Simulation summary

## alpha-Al2O3, As substitutional on O, charge -1, atom: Al with 5 O at 1.79 to 2.21 Å and 1 As at 2.13 Å, 2.1 Å from the defect
r2SCAN ΔSCF results
remark: such values missed their lab check, which had only other elements
change in aluminum 2p binding energy from its perfect-crystal value: -1.52 eV
Al 2p initial-state CLS vs. defect-free bulk: -1.12 eV
ΔEB(Al 2p) due to final-state effects (vs. the pristine host): -0.40 eV